Simulation summary

compound	space group	method	remark	formation enthalpy [eV/atom]
orthorhombic Sc2Co4BCSi2	Amm2, no. 38	BLYP	-	-0.5
monoclinic W7Ir	C2/m, no. 12	AM05	doubtful: it includes the strain energy of another functional's geometry	0.1
trigonal Hf2P2Se	P-3m1, no. 164	r²SCAN	-	-0.9
AlYPd2	P4/mmm	TM	-	-0.7